Relaxed structures from a DFT study of Ta(NtBu)(NEt2)3 adsorbed on Si(111), with one CH3 on each top Si atom

They can include metastable forms and reference structures, such as a clean host or a free molecule. Learned potentials proposed many of the starting structures, and made any amorphous part.

A slab (C28H87N4Si72Ta), relaxed in r2SCAN+rVV10 with the first 36 atoms held:
192
Lattice="13.3149 0 0 -6.6574 11.531 0 0 0 35" pbc="T T F"
H 4.44 0.003 5
H 11.097 0.003 5
H 1.111 1.925 5
H 7.769 1.925 5
H -2.217 3.847 5
H 4.44 3.847 5
H 1.111 5.769 5
H 7.769 5.769 5
H -2.217 7.69 5
H 4.44 7.69 5
H -5.546 9.612 5
H 1.111 9.612 5
Si 4.438 0 6.495
Si 11.096 0 6.495
Si 1.11 1.922 6.495
Si 7.767 1.922 6.495
Si -2.219 3.844 6.495
Si 4.438 3.844 6.495
Si 1.11 5.766 6.495
Si 7.767 5.766 6.495
Si -2.219 7.687 6.495
Si 4.438 7.687 6.495
Si -5.548 9.609 6.495
Si 1.11 9.609 6.495
Si 0 0 7.28
Si 6.657 0 7.28
Si 3.329 1.922 7.28
Si 9.986 1.922 7.28
Si 0 3.844 7.28
Si 6.657 3.844 7.28
Si -3.329 5.766 7.28
Si 3.329 5.766 7.28
Si 0 7.687 7.28
Si 6.657 7.687 7.28
Si -3.329 9.609 7.28
Si 3.329 9.609 7.28
Si 6.659 0 9.629
Si 13.313 0 9.628
Si 3.329 1.921 9.628
Si 9.986 1.923 9.63
Si 0 3.843 9.628
Si 6.657 3.845 9.628
Si 3.33 5.766 9.629
Si 9.984 5.766 9.629
Si 0.001 7.686 9.626
Si 6.658 7.689 9.63
Si -3.329 9.608 9.629
Si 3.33 9.611 9.63
Si 2.217 0 10.41
Si 8.878 0.001 10.418
Si -1.109 1.922 10.415
Si 5.55 1.923 10.411
Si 2.221 3.843 10.41
Si 8.875 3.844 10.415
Si -1.111 5.766 10.409
Si 5.549 5.767 10.416
Si -4.439 7.688 10.418
Si 2.22 7.689 10.412
Si -1.108 9.607 10.41
Si 5.549 9.611 10.418
Si 2.214 0.002 12.758
Si 8.877 0.002 12.771
Si -1.109 1.922 12.765
Si 5.548 1.923 12.759
Si 2.219 3.845 12.758
Si 8.873 3.845 12.766
Si -1.114 5.766 12.756
Si 5.547 5.765 12.767
Si -4.439 7.688 12.771
Si 2.22 7.691 12.761
Si -1.108 9.603 12.758
Si 5.549 9.611 12.77
Si 11.093 3.845 13.549
Si 1.107 5.768 13.537
Si -2.22 11.527 13.529
Si 11.097 0.003 13.563
Si 1.112 1.926 13.555
Si 7.765 1.923 13.56
Si 4.436 3.842 13.553
Si 7.765 5.766 13.562
Si -2.218 7.686 13.558
Si 4.438 7.689 13.555
Si -5.547 9.612 13.562
Si 1.109 9.61 13.557
C 1.112 5.746 15.438
C -2.215 11.517 15.431
C 11.104 0.009 15.47
C 1.124 1.918 15.459
C 7.762 1.92 15.468
C -2.22 3.847 15.452
C 4.453 3.845 15.46
C 7.762 5.765 15.47
C -2.21 7.678 15.466
C 4.433 7.689 15.462
C -5.536 9.613 15.47
C 1.113 9.601 15.464
H 4.308 0.995 15.826
H 0.326 1.282 15.848
H 2.071 1.534 15.844
H 10.283 3.235 15.849
H -1.282 3.447 15.841
H 5.392 3.432 15.834
H -2.338 4.858 15.846
H 4.357 4.861 15.848
H 0.294 5.133 15.819
H 2.045 5.326 15.816
H 3.604 7.092 15.847
H 2.055 9.205 15.848
H -3.021 10.892 15.821
H -1.27 11.129 15.815
H 10.994 1.023 15.86
H 6.941 1.314 15.856
H 8.696 1.512 15.859
H 0.983 2.921 15.868
H 7.646 2.932 15.862
H 3.635 3.251 15.874
H 6.943 5.158 15.86
H 8.697 5.36 15.862
H 1.003 6.749 15.855
H 7.644 6.777 15.861
H -3.035 7.079 15.856
H -1.279 7.257 15.851
H 5.361 7.269 15.855
H -2.312 8.69 15.863
H 4.328 8.702 15.856
H 0.304 8.98 15.854
H 6.953 9.018 15.866
H -4.605 9.191 15.853
H -5.633 10.627 15.864
H 0.986 10.609 15.862
H 3.627 10.937 15.867
H 5.382 11.133 15.86
H 3.416 5.771 17.667
H -0.651 2.212 17.809
H 3.072 0.511 17.861
H 5.228 2.184 17.927
H -0.548 4.768 17.929
H 5.349 0.431 18.112
H 2.092 7.802 18.211
H 1.815 5.375 18.261
H 5.529 6.114 18.259
H 5.794 4.381 18.474
C 5.498 1.385 18.621
H 11.073 2.286 18.592
C 2.778 5.788 18.562
H 1.573 0.766 18.739
C -1.165 2.224 18.772
H -2.108 4.82 18.768
C 2.628 0.52 18.866
H 6.561 1.474 18.856
C -1.028 4.726 18.908
H -4.417 9.929 18.868
C 5.73 5.336 19
C 2.592 7.237 19.002
H 3.543 7.733 19.206
H 12.363 1.284 19.285
H 6.702 5.552 19.448
H -0.676 5.576 19.498
H -2.847 10.347 19.546
C -3.89 10.664 19.481
C -0.676 3.409 19.614
N 3.326 4.904 19.583
N 3.22 1.583 19.668
N 0.747 3.321 19.766
C 4.66 1.475 19.89
H 1.977 7.291 19.903
C 4.645 5.291 20.074
Ta 2.437 3.277 20.334
H 4.885 0.617 20.54
H 4.982 2.358 20.464
H -4.316 10.643 20.487
H 4.594 6.269 20.576
H 10.874 3.397 20.895
H 4.941 4.584 20.858
C -1.352 3.368 20.991
H -1.07 2.454 21.517
H -1.035 4.222 21.594
H 1.046 5.48 21.643
N 2.556 3.284 22.348
H 3.775 1.588 22.436
H 2.566 6.033 22.352
H 1.42 0.776 22.605
C 1.609 5.56 22.578
C 3.053 2.114 23.067
C 1.815 4.195 23.212
H 1.046 6.211 23.25
C 1.964 1.129 23.485
H 0.836 3.776 23.486
H 2.398 0.265 23.994
H 3.605 2.45 23.957
H 1.245 1.589 24.165
H 2.373 4.316 24.152

A slab (C28H87N4Si72Ta), relaxed in r2SCAN+rVV10 with the first 36 atoms held:
192
Lattice="13.3149 0 0 -6.6574 11.531 0 0 0 35" pbc="T T F"
H 4.44 0.003 5
H 11.097 0.003 5
H 1.111 1.925 5
H 7.769 1.925 5
H -2.217 3.847 5
H 4.44 3.847 5
H 1.111 5.769 5
H 7.769 5.769 5
H -2.217 7.69 5
H 4.44 7.69 5
H -5.546 9.612 5
H 1.111 9.612 5
Si 4.438 0 6.495
Si 11.096 0 6.495
Si 1.11 1.922 6.495
Si 7.767 1.922 6.495
Si -2.219 3.844 6.495
Si 4.438 3.844 6.495
Si 1.11 5.766 6.495
Si 7.767 5.766 6.495
Si -2.219 7.687 6.495
Si 4.438 7.687 6.495
Si -5.548 9.609 6.495
Si 1.11 9.609 6.495
Si 0 0 7.28
Si 6.657 0 7.28
Si 3.329 1.922 7.28
Si 9.986 1.922 7.28
Si 0 3.844 7.28
Si 6.657 3.844 7.28
Si -3.329 5.766 7.28
Si 3.329 5.766 7.28
Si 0 7.687 7.28
Si 6.657 7.687 7.28
Si -3.329 9.609 7.28
Si 3.329 9.609 7.28
Si 0 0 9.629
Si 6.658 0.001 9.629
Si 3.329 1.922 9.628
Si 9.984 1.923 9.627
Si -0.001 3.844 9.627
Si 6.657 3.844 9.63
Si -3.329 5.766 9.629
Si 3.33 5.768 9.627
Si 0 7.689 9.63
Si 6.657 7.689 9.629
Si -3.328 9.608 9.628
Si 3.329 9.609 9.629
Si 8.878 0 10.414
Si 5.548 1.921 10.415
Si 12.202 1.922 10.41
Si 2.219 3.847 10.406
Si 8.877 3.845 10.415
Si -1.109 5.765 10.412
Si 5.549 5.768 10.414
Si -4.439 7.688 10.414
Si 2.22 7.687 10.415
Si -1.109 9.611 10.416
Si 5.548 9.61 10.417
Si -4.436 11.529 10.412
Si 8.879 0.001 12.764
Si 5.546 1.921 12.766
Si 12.203 1.922 12.758
Si 2.218 3.848 12.752
Si 8.878 3.845 12.766
Si -1.109 5.763 12.762
Si 5.548 5.767 12.764
Si 2.22 7.686 12.766
Si 8.872 7.688 12.764
Si -1.11 9.612 12.766
Si 5.547 9.61 12.769
Si -4.435 11.528 12.761
Si 1.111 1.923 13.528
Si 7.768 1.922 13.55
Si 4.434 3.846 13.543
Si -2.221 7.685 13.543
Si 4.437 0.001 13.567
Si 11.097 0.002 13.56
Si -2.218 3.843 13.557
Si 1.109 5.765 13.558
Si 7.766 5.766 13.559
Si 4.439 7.688 13.558
Si -5.548 9.611 13.559
Si 1.112 9.61 13.551
C 1.097 1.931 15.428
C 4.426 3.854 15.447
C -2.212 7.69 15.448
C 4.437 0.006 15.475
C 11.1 0.008 15.468
C 7.771 1.911 15.455
C -2.22 3.845 15.465
C 1.106 5.758 15.466
C 7.767 5.767 15.467
C 4.439 7.686 15.466
C -5.54 9.612 15.466
C 1.115 9.602 15.457
H 0.272 1.328 15.81
H 6.966 1.282 15.84
H 2.025 1.528 15.838
H 8.714 1.521 15.843
H 0.972 2.944 15.812
H 3.621 3.231 15.841
H 5.368 3.467 15.84
H 4.29 4.865 15.833
H -1.284 7.261 15.831
H -2.293 8.71 15.828
H 0.307 8.977 15.841
H 2.056 9.211 15.847
H 4.324 1.018 15.869
H 10.988 1.023 15.855
H 7.631 2.917 15.856
H 10.271 3.244 15.854
H -1.288 3.434 15.86
H -2.332 4.86 15.852
H 0.282 5.154 15.853
H 6.953 5.154 15.859
H 2.036 5.343 15.859
H 8.705 5.368 15.858
H 0.996 6.77 15.86
H 7.644 6.779 15.856
H -3.046 7.112 15.854
H 3.615 7.087 15.856
H 5.371 7.272 15.856
H 4.332 8.7 15.856
H 6.953 9.012 15.863
H -4.606 9.199 15.851
H -5.644 10.625 15.859
H 0.978 10.61 15.855
H -3.039 10.933 15.874
H 3.622 10.937 15.862
H -1.285 11.131 15.866
H 5.377 11.134 15.86
H 5.944 2.21 17.738
H -3.215 9.266 17.838
H 0.736 0.59 17.924
H 1.875 2.913 17.984
H -1.154 8.277 18.041
H -0.606 9.955 17.973
H 5.472 4.606 18.239
H 4.288 2.465 18.257
H 8.017 1.767 18.454
H 7.585 0.066 18.63
H -0.697 1.349 18.646
C 5.323 2.483 18.603
C -0.653 9.065 18.604
H 8.539 7.536 18.695
H 0.45 3.61 18.777
H 0.367 8.731 18.809
H -4.51 9.982 18.781
C 0.254 0.855 18.866
C 1.398 3.093 18.949
C -3.623 9.351 18.855
C 5.681 3.899 19.045
C 7.863 0.968 19.18
H 6.739 3.996 19.3
C -4.013 7.964 19.35
H -3.163 7.277 19.354
H -6.609 11.466 19.417
H 2.05 3.745 19.536
N 5.447 1.475 19.649
H 8.818 0.786 19.679
C 1.177 1.766 19.687
N -2.677 10.045 19.718
N 2.44 1.108 19.86
H 5.093 4.19 19.918
C -1.389 9.379 19.899
C 6.792 1.336 20.202
Ta 3.964 0.369 20.413
H -4.417 8.013 20.363
H -1.511 8.46 20.492
H -0.753 10.032 20.517
H 7.091 2.261 20.718
H -0.442 2.515 20.939
H 6.761 0.571 20.987
C 0.536 2.039 21.054
H 0.41 1.103 21.6
H 1.173 2.699 21.646
H 3.557 2.925 21.723
N 4.086 0.317 22.424
H 5.161 2.848 22.461
H -2.068 9.822 22.495
C 4.091 2.78 22.667
H -4.55 9.94 22.71
C -2.531 10.576 23.138
C 3.743 1.438 23.29
H 3.812 3.596 23.335
H 2.674 1.43 23.551
C -3.899 10.064 23.58
H -1.877 10.68 24.017
H -3.807 9.1 24.084
H 4.293 1.329 24.237
H -4.383 10.757 24.27

A slab (C28H87N4Si72Ta), relaxed in r2SCAN+rVV10 with the first 36 atoms held:
192
Lattice="13.3149 0 0 -6.6574 11.531 0 0 0 35" pbc="T T F"
H 4.44 0.003 5
H 11.097 0.003 5
H 1.111 1.925 5
H 7.769 1.925 5
H -2.217 3.847 5
H 4.44 3.847 5
H 1.111 5.769 5
H 7.769 5.769 5
H -2.217 7.69 5
H 4.44 7.69 5
H -5.546 9.612 5
H 1.111 9.612 5
Si 4.438 0 6.495
Si 11.096 0 6.495
Si 1.11 1.922 6.495
Si 7.767 1.922 6.495
Si -2.219 3.844 6.495
Si 4.438 3.844 6.495
Si 1.11 5.766 6.495
Si 7.767 5.766 6.495
Si -2.219 7.687 6.495
Si 4.438 7.687 6.495
Si -5.548 9.609 6.495
Si 1.11 9.609 6.495
Si 0 0 7.28
Si 6.657 0 7.28
Si 3.329 1.922 7.28
Si 9.986 1.922 7.28
Si 0 3.844 7.28
Si 6.657 3.844 7.28
Si -3.329 5.766 7.28
Si 3.329 5.766 7.28
Si 0 7.687 7.28
Si 6.657 7.687 7.28
Si -3.329 9.609 7.28
Si 3.329 9.609 7.28
Si -0.001 0.001 9.629
Si 6.66 -0.001 9.628
Si 3.329 1.923 9.627
Si 9.986 1.923 9.63
Si -0.002 3.845 9.628
Si 6.659 3.845 9.629
Si -3.329 5.766 9.629
Si 3.329 5.768 9.628
Si 0 7.688 9.629
Si 6.658 7.69 9.628
Si -3.329 9.61 9.629
Si 3.329 9.611 9.629
Si 2.219 0.002 10.412
Si 8.878 0.002 10.418
Si -1.11 1.923 10.416
Si 5.55 1.921 10.407
Si 2.218 3.846 10.407
Si 8.877 3.845 10.417
Si -1.11 5.766 10.414
Si 5.549 5.769 10.412
Si -4.438 7.688 10.414
Si 2.22 7.69 10.414
Si -1.109 9.61 10.415
Si 5.547 9.611 10.416
Si 2.219 0.003 12.761
Si 8.877 0.002 12.77
Si -1.109 1.923 12.766
Si 5.551 1.921 12.753
Si 2.217 3.848 12.754
Si 8.878 3.846 12.768
Si -1.112 5.767 12.765
Si 5.549 5.768 12.76
Si -4.438 7.686 12.764
Si 2.219 7.691 12.764
Si -1.111 9.611 12.765
Si 5.547 9.61 12.767
Si 4.438 0.005 13.55
Si 1.113 1.928 13.549
Si 4.438 3.842 13.531
Si 1.108 5.77 13.547
Si -5.546 9.61 13.549
Si 11.098 0.002 13.562
Si 7.767 1.925 13.556
Si -2.218 3.845 13.56
Si 7.766 5.767 13.559
Si -2.22 7.689 13.556
Si 4.438 7.687 13.557
Si 1.108 9.611 13.558
C 4.454 3.83 15.432
C 11.102 0.005 15.47
C 1.113 1.94 15.454
C 7.752 1.926 15.463
C -2.216 3.843 15.468
C 1.119 5.772 15.452
C 7.762 5.766 15.468
C -2.222 7.689 15.462
C 4.437 7.68 15.466
C -5.548 9.611 15.454
C 1.104 9.617 15.465
C -2.22 11.529 15.455
H 0.286 1.341 15.841
H 6.914 1.339 15.842
H 0.997 2.955 15.84
H 3.649 3.213 15.836
H 5.399 3.429 15.803
H 4.335 4.839 15.831
H 2.066 5.385 15.83
H 0.99 6.784 15.844
H 6.945 9.006 15.843
H -5.666 10.625 15.841
H -3.039 10.916 15.838
H -1.285 11.115 15.838
H 4.322 1.002 15.867
H 10.977 1.018 15.857
H 2.04 1.53 15.859
H 8.671 1.495 15.866
H 7.656 2.94 15.856
H 10.28 3.235 15.858
H -1.281 3.437 15.859
H -2.332 4.856 15.859
H 0.317 5.151 15.855
H 6.94 5.162 15.857
H 8.695 5.356 15.859
H 7.65 6.779 15.858
H -3.038 7.078 15.853
H 3.614 7.075 15.851
H -1.286 7.292 15.857
H 5.37 7.268 15.855
H -2.346 8.701 15.852
H 4.324 8.691 15.861
H 0.277 9.024 15.861
H -4.615 9.208 15.852
H 2.034 9.202 15.86
H 1 10.632 15.851
H 3.631 10.924 15.864
H 5.384 11.139 15.86
H 0.924 0.267 17.836
H 6.569 0.255 17.88
H 2.465 4.149 17.869
H -1.902 9.994 17.903
H 5.241 3.978 18.049
H 3.575 5.509 18.085
H -4.099 11.227 18.113
H -0.543 1.778 18.298
H 7.575 9.4 18.412
C 2.773 4.938 18.558
H 1.028 10.604 18.594
C -5.047 11.436 18.613
H 0.468 3.174 18.673
H 1.93 5.615 18.71
H -0.795 8.842 18.674
C 0.285 11.374 18.819
C -1.521 9.638 18.862
H 6.079 2.773 19.012
C -0.159 2.395 19.112
C 5.457 3.667 19.079
C -5.6 10.142 19.202
H 7.169 4.966 19.269
H 7.43 0.648 19.374
H -2.357 9.221 19.428
N 1.848 0.959 19.593
H -1.016 2.87 19.595
C -0.88 10.798 19.634
H 6.749 10.292 19.687
N 4.801 0.296 19.843
N 4.226 3.279 19.758
C 6.224 4.78 19.784
H 5.667 5.719 19.793
C 3.223 4.334 19.881
H -4.909 9.732 19.941
C 0.631 1.569 20.125
Ta 3.606 1.502 20.384
H 2.343 3.91 20.388
H 3.582 5.13 20.55
H -0.026 0.799 20.554
H 6.443 4.505 20.819
H 0.422 9.537 20.844
H 0.908 2.209 20.972
C -0.355 10.293 20.985
H -1.165 9.852 21.568
H 0.065 11.124 21.556
H -3.444 10.445 21.702
N 3.468 1.56 22.394
H -4.963 11 22.411
H 3.556 3.647 22.46
C -3.926 10.744 22.636
H 5.886 2.808 22.823
C 3.747 2.795 23.119
C 3.456 0.39 23.264
H -3.915 9.882 23.307
H 4.476 0.083 23.536
C 5.176 2.898 23.648
H 3.04 2.886 23.958
H 5.337 3.858 24.142
H 2.954 0.662 24.206
H 5.393 2.11 24.37

A slab (C28H87N4Si72Ta), relaxed in r2SCAN+rVV10 with the first 36 atoms held:
192
Lattice="13.3149 0 0 -6.6574 11.531 0 0 0 35" pbc="T T F"
H 4.44 0.003 5
H 11.097 0.003 5
H 1.111 1.925 5
H 7.769 1.925 5
H -2.217 3.847 5
H 4.44 3.847 5
H 1.111 5.769 5
H 7.769 5.769 5
H -2.217 7.69 5
H 4.44 7.69 5
H -5.546 9.612 5
H 1.111 9.612 5
Si 4.438 0 6.495
Si 11.096 0 6.495
Si 1.11 1.922 6.495
Si 7.767 1.922 6.495
Si -2.219 3.844 6.495
Si 4.438 3.844 6.495
Si 1.11 5.766 6.495
Si 7.767 5.766 6.495
Si -2.219 7.687 6.495
Si 4.438 7.687 6.495
Si -5.548 9.609 6.495
Si 1.11 9.609 6.495
Si 0 0 7.28
Si 6.657 0 7.28
Si 3.329 1.922 7.28
Si 9.986 1.922 7.28
Si 0 3.844 7.28
Si 6.657 3.844 7.28
Si -3.329 5.766 7.28
Si 3.329 5.766 7.28
Si 0 7.687 7.28
Si 6.657 7.687 7.28
Si -3.329 9.609 7.28
Si 3.329 9.609 7.28
Si 0 0 9.629
Si 6.657 0.001 9.627
Si 3.325 1.923 9.628
Si 9.987 1.922 9.628
Si 0 3.844 9.629
Si 6.656 3.845 9.628
Si -3.328 5.768 9.627
Si 3.328 5.766 9.63
Si 0 7.688 9.629
Si 6.656 7.688 9.629
Si -3.329 9.611 9.629
Si 3.329 9.607 9.628
Si 2.219 0.001 10.418
Si -1.109 1.922 10.414
Si 5.544 1.923 10.408
Si 2.218 3.845 10.417
Si 8.877 3.846 10.406
Si -1.109 5.766 10.414
Si 5.547 5.766 10.415
Si -4.44 7.689 10.413
Si 2.218 7.688 10.416
Si -1.109 9.611 10.412
Si 5.548 9.61 10.415
Si 2.22 11.529 10.409
Si 2.219 0 12.77
Si -1.109 1.92 12.764
Si 5.543 1.921 12.755
Si 2.217 3.844 12.768
Si 8.878 3.847 12.752
Si -1.11 5.764 12.764
Si 5.547 5.765 12.766
Si 2.218 7.687 12.768
Si 8.874 7.687 12.762
Si -1.109 9.611 12.762
Si 5.548 9.61 12.765
Si 2.22 11.529 12.757
Si 7.766 1.925 13.525
Si 11.094 3.841 13.55
Si -2.22 7.689 13.544
Si 4.44 0.001 13.558
Si 11.094 0 13.556
Si 1.108 1.922 13.56
Si 4.438 3.841 13.553
Si 1.108 5.766 13.56
Si 7.768 5.763 13.554
Si 4.439 7.689 13.554
Si -5.548 9.608 13.559
Si 1.109 9.611 13.556
C 7.768 1.92 15.425
C -2.232 7.705 15.448
C 4.445 0.007 15.467
C 11.089 0.005 15.463
C 1.102 1.924 15.467
C 4.432 3.844 15.458
C 11.084 3.845 15.455
C 1.094 5.768 15.468
C 7.776 5.765 15.46
C 4.438 7.691 15.459
C 1.109 9.617 15.464
C 7.76 9.606 15.466
H 10.983 1.021 15.85
H 6.955 1.301 15.809
H 8.706 1.516 15.807
H 7.646 2.926 15.831
H 3.631 3.214 15.85
H 10.254 3.253 15.847
H -2.339 4.862 15.838
H 4.278 4.854 15.839
H 7.672 6.783 15.84
H -3.06 7.11 15.838
H -2.343 8.723 15.825
H 0.996 10.632 15.85
H 4.343 1.022 15.854
H 0.283 1.315 15.855
H 2.037 1.521 15.861
H 0.982 2.937 15.857
H -1.303 3.432 15.856
H 5.378 3.474 15.861
H 0.272 5.16 15.851
H 6.954 5.172 15.865
H 2.026 5.364 15.87
H 8.708 5.356 15.855
H 0.972 6.781 15.856
H 3.626 7.077 15.851
H -1.305 7.295 15.856
H 5.375 7.293 15.853
H 4.315 8.703 15.851
H 0.287 9.015 15.857
H 6.934 9.007 15.853
H -4.626 9.191 15.864
H 2.042 9.209 15.856
H -5.664 10.619 15.858
H -3.039 10.943 15.861
H 3.605 10.941 15.855
H -1.282 11.121 15.857
H 5.361 11.122 15.858
H 5.269 5.593 17.811
H -2.517 5.856 17.819
H 6.972 7.487 17.878
H 6.858 1.984 18.003
H 9.673 1.96 17.95
H 8.619 0.549 18.101
H 9.192 6.446 18.209
H -0.809 4.645 18.439
H -2.489 8.272 18.381
H 4.064 6.694 18.507
C 9.368 1.152 18.619
C -3.143 6.231 18.64
H 5.777 8.567 18.619
H -1.724 3.157 18.692
C 4.851 5.973 18.744
H 10.233 0.514 18.812
C 6.546 7.818 18.827
C 6.587 2.266 19.029
H 5.912 3.12 18.95
H 4.952 0.863 19.144
C -1.182 3.957 19.201
C -2.535 7.524 19.176
H 4.407 5.136 19.287
H 7.342 8.286 19.412
H -1.518 7.378 19.546
N 9.988 5.189 19.644
C 5.959 6.62 19.585
H 6.479 0.193 19.706
C 5.867 1.097 19.692
H -0.315 3.525 19.705
N 7.766 2.72 19.756
N 6.992 5.653 19.815
C 8.823 1.725 19.921
H -3.14 7.924 19.991
C -2.084 4.666 20.208
Ta 8.252 4.534 20.394
H 9.653 2.197 20.468
H 8.482 0.907 20.57
H 5.599 1.341 20.723
H -1.517 5.471 20.7
H 4.556 7.798 20.765
C 5.374 7.09 20.923
H 10.973 3.968 21.014
H 4.992 6.234 21.483
H 6.143 7.578 21.525
H 8.492 7.139 21.692
N 8.338 4.492 22.408
H 8.363 2.404 22.499
H -3.309 6.673 22.474
H 5.977 3.105 22.743
C 8.948 6.876 22.651
C 8.095 3.251 23.137
C 8.261 5.669 23.265
H -4.451 7.743 23.309
H 7.217 5.927 23.495
C 6.652 3.075 23.602
H 8.767 3.209 24.008
H 6.524 2.116 24.11
H 8.74 5.434 24.227
H 6.355 3.863 24.295

The free adsorbate (C16H39N4Ta), relaxed in r2SCAN+rVV10:
60
C16H39N4Ta
Ta 0.133 -0.036 0.073
C -3.414 -0.977 -1.637
C -2.962 0.181 -0.738
C -3.232 1.514 -1.446
C -3.737 0.132 0.585
N -1.558 0.056 -0.479
H -2.841 -0.979 -2.565
H -4.476 -0.889 -1.881
H -3.254 -1.931 -1.131
H -4.3 1.644 -1.638
H -2.702 1.55 -2.399
H -2.885 2.346 -0.829
H -3.447 0.966 1.226
H -3.516 -0.798 1.112
H -4.815 0.188 0.41
C 0.492 -4.215 -0.572
C 0.21 -2.87 -1.232
N 0.883 -1.751 -0.584
C 2.341 -1.818 -0.576
C 2.976 -1.874 -1.961
H 0.248 -4.179 0.492
H 1.539 -4.508 -0.67
H -0.111 -4.995 -1.038
H -0.859 -2.66 -1.198
H 0.485 -2.922 -2.295
H 2.685 -2.671 0.026
H 2.721 -0.927 -0.054
H 2.738 -2.807 -2.473
H 4.063 -1.806 -1.885
H 2.617 -1.045 -2.574
C 3.554 1.955 -1.004
C 2.35 1.947 -0.068
N 1.096 1.538 -0.697
C 0.617 2.426 -1.75
C 0.23 3.819 -1.263
H 4.464 2.191 -0.448
H 3.447 2.702 -1.791
H 3.682 0.981 -1.48
H 2.243 2.938 0.397
H 2.549 1.264 0.767
H 1.37 2.516 -2.546
H -0.254 1.95 -2.202
H 1.086 4.37 -0.87
H -0.188 4.404 -2.084
H -0.52 3.749 -0.473
C -0.854 2.193 2.365
C -0.583 0.819 2.955
N 0.254 0.004 2.082
C 0.972 -1.046 2.795
C 0.071 -2.149 3.342
H -1.495 2.778 3.028
H -1.36 2.108 1.399
H 0.079 2.738 2.209
H -1.539 0.323 3.173
H -0.068 0.938 3.92
H 1.708 -1.495 2.121
H 1.542 -0.594 3.622
H 0.662 -2.924 3.836
H -0.641 -1.757 4.069
H -0.493 -2.609 2.527
